Computed values

Compound; Symmetry; Theory; Bulk elastic modulus [GPa]
orthorhombic ZrHf₂N₄; No. 62; r2SCAN+rVV10; 218